Simulation summary

compound & symmetry & case & theory & remark & result \\
\hline
SiGeC6 & P-4m2 & 2 + 2 superlattice & r²SCAN & - & volume 8 Å³ per atom \\
AgLiO₆Ta₂ & R32 & superlattice with 1/1 periodicity & PBEsol & - & conduction-band effective mass 0.61 mₑ \\
GeSe₄Sn & I4̄ & - & PBE & - & volume 32 Å³ per atom \\
CMoNbSi & P3m1 & - & PET-OMat-S (machine-learned potential) & - & compression modulus 218 GPa \\
hafnium ditelluride (HfTe₂) & - & two-dimensional structure, parallel-stacked bilayer with Te directly above non-interfacial Te & PBEsol & - & density of states within about 0.2 eV of the Fermi energy 0.275 states/eV per atom \\
CoFeNi₂Pd₂Pt₂ & Pmmm & superlattice with 1/1 periodicity & PBE & - & E_f -0.1 eV per atom \\
CuInMnNi & P4/mmm & superlattice with 2/2 periodicity & LDA & - & net spin moment 1.0 μ_B/atom \\
CaIr₄Zr & Pmma & superlattice with 2/2 periodicity & PBEsol & - & ρ 14.59 g/cm3; mean NN distance 2.706 angstrom; unit cell dimension a 5.229 angstrom; b-axis length 5.336 angstrom; lattice parameter c 7.344 angstrom; average distance d_avg from Ca to the 16 nearest atoms 3.146 angstrom \\
GeS₂Se₂Zn₂ & Fmm2 & superlattice with 3/3 periodicity & LDA & - & ρ 4.747 g/cm3; mean NN distance 2.302 angstrom; unit cell dimension a 7.619 angstrom; b-axis length 7.692 angstrom; lattice parameter c 30.48 angstrom; average distance d_avg from S to the 3 nearest atoms 2.277 angstrom \\
AlCGaO & P3m1 & - & MACE-MPA-0 (machine-learned potential) & - & volume 12 Å³ per atom \\
AgAuCdMg₂Zn & P6̄m2 & superlattice with 1/1 periodicity & MS2 & - & calculated bandgap energy 0.0 eV \\
niobium disulfide (NbS₂) & - & two-dimensional structure, 180°-twisted bilayer, S-on-S stacking & PBE+D3(BJ) & - & density of states within about 0.2 eV of the Fermi energy 0.848 states/eV per atom; interlayer binding energy E_b of the two sheets 0.380 J m⁻² \\
TiNbCo2Pt2Al2 & Pmmm & 1 + 1 superlattice & LDA & doubtful: the average over energy may be far from the value at the Fermi level itself, and can even change the other way & density of states within about 0.4 eV of the Fermi energy 1.001 states/eV per atom \\
S₈Sn₂WZr & C2/m & - & PET-OMat-S (machine-learned potential) & - & volume 24 Å³ per atom \\
molybdenum diselenide (MoSe₂) & - & two-dimensional structure, 180°-twisted bilayer, Se-on-Se stacking & HSE06@PBE & - & ionization potential 5.4 eV \\
hexagonal close-packed zirconium & - & - & PBEsol & - & density of states within about 0.4 eV of the Fermi energy 1.089 states/eV per atom \\
MgZnO2 & P-4m2 & 4 + 4 superlattice & rigid-ion Morse (force field) & - & volume 12 Å³ per atom \\
CsSnP & P63mc & - & PBEsol & - & hole effective mass m_h* harmonically averaged over directions 0.335 mₑ \\
MgN₂SrZn & P2/m & superlattice with 1/1 periodicity & PET-OMat-S (machine-learned potential) & - & compression modulus 100 GPa \\
NiPdPtSi₄Ti & Pm & superlattice with 1/1 periodicity & PBE & doubtful: the average over energy may be far from the value at the Fermi level itself, and can even change the other way & density of states within about 0.4 eV of the Fermi energy 0.537 states/eV per atom \\
InTe & - & sheet & HSE06 & - & calculated bandgap energy 2.3 eV \\
WS2 & - & sheet, two layers, turned 180°, S over W & PBE & - & EA 3.9 eV \\
N₂NbTa & P6̄m2 & - & LDA & - & density of states within about 0.4 eV of the Fermi energy 0.102 states/eV per atom \\
BiS₃Sb & - & two-dimensional structure, parallel-stacked bilayer, S on top of S & r2SCAN+D3(BJ) & - & calculated min. direct gap 1.128 eV \\